Computed values

DFT-r2SCAN run on HfTi2N2 (Immm) finished: volume = 12.3 Å3/atom
DFT-r2SCAN run on trigonal Tl4V2O7 (P-3m1) finished: ΔHf = -1.88 eV/atom
DFT-HSE06 run on tetragonal Ba8Y4CuMo3O24 (I4/m) finished: volume = 14.8 Å3/atom
r2SCAN+U run on MgNiAs2O6 (P1) finished: bulk elastic modulus = 91 GPa
DFT-r2SCAN run on SnIrO4 (Cmmm), (310) surface finished: surface energy = 1.56 J/m^2
DFT-r2SCAN run on Ba6N3Br2F (C2/m) finished: ΔHf = -1.57 eV/atom
r2SCAN+DMFT at 600 K run on tetragonal Sr4Mo3O10 (I4/mmm) finished: proportion of states on the magnetic ions at the poorer edge of the DMFT band gap, defined as 0 if the gap is absent or set by a broad band = 0.00 %
DFT-r2SCAN run on Na4(O2)3 (R3c) (remark: the magnetic order is undecided) finished: net magnetic moment μ = 0.10 μB per atom